formula, symmetry, method, result
strontium zirconium selenide (Sr3ZrSe5), "C2/c, no. 15", r2SCAN meta-GGA, formation energy per atom -2.0 eV atom⁻¹
Pb2CuSi2O7Cl, "P4bm, no. 100", HSE06 hybrid DFT, magnetic moment 0.0 Bohr magnetons per atom